Calculated properties

* amorphous aluminum tin zinc oxide with Al:Sn:Zn = 1:2:4: r2SCAN meta-GGA (remark: a learned potential made the glass; not checked against measurements) proportion of Zn atoms with CN = 3 2 %, proportion of Zn atoms with CN = 4 66 %, proportion of Zn atoms with CN = 5 30 %, proportion of Zn atoms with CN = 6 2 %
* amorphous Sn-Zn-O (Sn:Zn = 1:1): r2SCAN meta-GGA (remark: a learned potential made the glass; not checked against measurements) proportion of Zn atoms with CN = 3 3 %, proportion of Zn atoms with CN = 4 61 %, proportion of Zn atoms with CN = 5 34 %, proportion of Zn atoms with CN = 6 2 %
* amorphous In-Al-Zn oxide (In:Al:Zn = 1:1:1): r2SCAN meta-GGA (remark: a learned potential made the glass; not checked against measurements) proportion of Zn atoms with CN = 3 4 %, proportion of Zn atoms with CN = 4 78 %, proportion of Zn atoms with CN = 5 18 %
* amorphous In-Ga-Zn oxide (In:Ga:Zn = 2:2:1): r2SCAN meta-GGA (remark: a learned potential made the glass) proportion of Zn atoms with CN = 3 3 %, proportion of Zn atoms with CN = 4 71 %, proportion of Zn atoms with CN = 5 24 %, proportion of Zn atoms with CN = 6 2 %
* amorphous In-Ga-Zn oxide (In:Ga:Zn = 1:4:1): r2SCAN meta-GGA (remark: a learned potential made the glass) proportion of Zn atoms with CN = 3 1 %, proportion of Zn atoms with CN = 4 67 %, proportion of Zn atoms with CN = 5 32 %
* amorphous indium gallium zinc oxide with In:Ga:Zn = 1:3:2: r2SCAN meta-GGA (remark: a learned potential made the glass) proportion of Zn atoms with CN = 3 2 %, proportion of Zn atoms with CN = 4 78 %, proportion of Zn atoms with CN = 5 20 %, proportion of Zn atoms with CN = 6 1 %